Calculated properties

Calculations on one F atom on a free-standing trigonal prismatic (1H) WS2 monolayer with one top-plane S atom removed (activated complex for permeation) with r²SCAN+rVV10 (remark: bonds of the sheet break open) yield a height above the sheet's mid-plane of -0.93 Å, a Bader charge of F of -0.73 e, a magnetic moment in the PAW sphere of F of 0.07 μB, a shortest distance from the guest F to the sheet's W of 1.95 Å, a largest displacement of an atom of the sheet of 1.07 Å and a deformation energy of the sheet of 4.76 eV.